Computed values

A neutral V_Ni center in orthorhombic Co₂NiCu₅ (No. 25) (32-atom cell, from the pure elements) was studied in r²SCAN, where its defect formation enthalpy ΔHf equals 1.13 eV.
triclinic V₃SnO₈ (No. 1) was studied in HISS, where its theoretical largest energy gap near the Fermi level equals 3.133 eV, its theoretical energy gap between occupied and unoccupied states equals 3.133 eV and its maximum local spin moment equals 0.854 μB.
Within HSE, a hexagonal Mg₃Ga(112̄0) slab (No. 187) (4.8 Å film) (remark: doubtful: it includes the strain energy of another functional's geometry) is found to have a surface energy per unit area of 0.71 J/m².
Within PBEsol+D3, a monoclinic Cu₂InGaSe₂Te₂(100) slab (No. 5) (8.8 Å film) is found to have an E_vac − E_VBM of 4.57 eV.